Simulation summary

NbMoO4 in P-421m / r2SCAN+DMFT at 600 K with no U on the anions / DMFT absorption onset (α = 5 μm⁻¹) in the insulating state 1.1 eV / solar absorptance αs of a 200 nm thick film (DMFT) 81 % / DMFT absorption coefficient at 633 nm 16.8 per μm / reflectance at a wavelength of 633 nm from dynamical mean-field theory 23 %
CuCrP2S6 in P21/c / r2SCAN+DMFT at 600 K with no U on the anions / DMFT absorption onset (α = 5 μm⁻¹) in the insulating state 1.8 eV / solar absorptance αs of the 200 nm insulating film (DMFT) 47 % / DMFT absorption coefficient at 633 nm 7.3 per μm / reflectance at a wavelength of 633 nm from dynamical mean-field theory 29 % / Eg (paramagnetic, DMFT optics) 1.5 eV
CsTmCoS3 in Cmcm / r2SCAN+DMFT at 600 K with no U on the anions (remark: 4f levels left out) / DMFT absorption onset (α = 5 μm⁻¹) in the insulating state 2.5 eV / solar absorptance αs of the 200 nm insulating film (DMFT) 27 % / DMFT absorption coefficient at 633 nm 1.6 per μm / reflectance at a wavelength of 633 nm from dynamical mean-field theory 18 % / Eg (paramagnetic, DMFT optics) 1.5 eV
Fe2Pt2O7 in P-1, no. 2 / PBEsol+DMFT at 600 K with no U on the anions / DMFT absorption onset (α = 5 μm⁻¹) in the insulating state 1.2 eV / DMFT absorption coefficient at 633 nm 17.0 per μm / reflectance at a wavelength of 633 nm from dynamical mean-field theory 29 % / Eg (paramagnetic, DMFT optics) 0.7 eV / solar absorptance αs of a 200 nm thick film (DMFT) 77 %
Mn2PdO6 in Pnma, no. 62 / PBEsol+DMFT at 600 K with no U on the anions / DMFT absorption onset (α = 5 μm⁻¹) in the insulating state 1.3 eV / DMFT absorption coefficient at 633 nm 17.4 per μm / reflectance at a wavelength of 633 nm from dynamical mean-field theory 33 % / Eg (paramagnetic, DMFT optics) 0.9 eV / solar absorptance αs of the 200 nm insulating film (DMFT) 74 %
GdNiO2 in C2/m, no. 12 / r2SCAN+DMFT at 600 K with no U on the anions / DMFT absorption onset (α = 5 μm⁻¹) in the insulating state 3.1 eV / solar absorptance αs of a 200 nm thick film (DMFT) 17 % / DMFT absorption coefficient at 633 nm 1.8 per μm / reflectance at a wavelength of 633 nm from dynamical mean-field theory 15 % / Eg (paramagnetic, DMFT optics) 1.8 eV
Fe12O13 in P-1 / PBEsol+DMFT at 600 K with no U on the anions (remark: with a gap that is probably too wide) / DMFT absorption onset (α = 5 μm⁻¹) in the insulating state 3.5 eV / DMFT absorption coefficient at 633 nm 0.1 per μm / reflectance at a wavelength of 633 nm from dynamical mean-field theory 13 % / solar absorptance αs of the 200 nm insulating film (DMFT) 6 %
PbVO3 in Pnma, no. 62 / r2SCAN+DMFT at 600 K with no U on the anions / DMFT absorption onset (α = 5 μm⁻¹) in the insulating state 3.3 eV / solar absorptance αs of the 200 nm insulating film (DMFT) 43 % / DMFT absorption coefficient at 633 nm 3.8 per μm / reflectance at a wavelength of 633 nm from dynamical mean-field theory 16 %
chromium(III) sulphate in R-3, no. 148 / r2SCAN+DMFT at 600 K with no U on the anions / DMFT absorption onset (α = 5 μm⁻¹) in the insulating state 3.6 eV / solar absorptance αs of the 200 nm insulating film (DMFT) 2 % / DMFT absorption coefficient at 633 nm 0.0 per μm / reflectance at a wavelength of 633 nm from dynamical mean-field theory 8 % / Eg (paramagnetic, DMFT optics) 2.8 eV
La3TiO6 in Cmc21 / r2SCAN+DMFT at 600 K with no U on the anions / DMFT absorption onset (α = 5 μm⁻¹) in the insulating state 4.6 eV / solar absorptance αs of the 200 nm insulating film (DMFT) 42 % / DMFT absorption coefficient at 633 nm 2.1 per μm / reflectance at a wavelength of 633 nm from dynamical mean-field theory 13 %
LiCa2NiN2 in P4_2/mnm, no. 136 / r2SCAN+DMFT at 600 K with no U on the anions / DMFT absorption onset (α = 5 μm⁻¹) in the insulating state 1.6 eV / solar absorptance αs of the 200 nm insulating film (DMFT) 69 % / DMFT absorption coefficient at 5000 nm 0.0 per μm / reflectance at a wavelength of 5000 nm from dynamical mean-field theory 23 %
MgGaCrO4 in P4_122, no. 91 / r2SCAN+DMFT at 600 K with no U on the anions / DMFT absorption onset (α = 5 μm⁻¹) in the insulating state 3.2 eV / solar absorptance αs of a 200 nm thick film (DMFT) 9 % / DMFT absorption coefficient at 633 nm 0.1 per μm / reflectance at a wavelength of 633 nm from dynamical mean-field theory 13 % / Eg (paramagnetic, DMFT optics) 1.8 eV